{"formula": "cubic AlIr", "sg": "Pm-3m", "case": "oxygen trapped by the aluminum vacancy, 4 Al and 1 Ir neighbouring O, after migration of one Ir from its own sublattice to that of Al, energy to create the vacancy included, O supplied by O2 gas, Al removed to a pure Al reservoir", "xc": "RPBE on rescaled r²SCAN geometries", "remark": "not checked against measurements; the real crystal is probably full of vacancies, unlike this ideal one", "solution energy E_sol excluding zero-point energy [eV]": 1.91, "solution energy E_sol with r²SCAN ZPE [eV]": 1.94}